Calculated properties

According to HSE12s, a (110)-cut slab of ScPtGaAl (about 12 Å thick, orientation given in the ordered crystal's axes, with lutetium in place of the outermost scandium) has a DOS near EF (about ±0.2 eV) of 0.386 states/eV per atom.
According to r²SCAN+D3(BJ), an atomically thin sheet of ordered W0.8Mo0.2S1.4Se0.6 [Cm, #8] (2-layer stack) has a calculated band gap of 1.34 eV.
At the rVV10 level, a neutral missing H atom (site 2 of 4) in H4MnPO5F [P-1, #2] (24-atom simulation cell, with respect to the elemental phases) shows a defect formation energy of 0.85 eV.
At the LDA level, the NiCu3(110) surface [P4/mmm, #123] (3.5 Å thin film) shows a WF of 5.21 eV.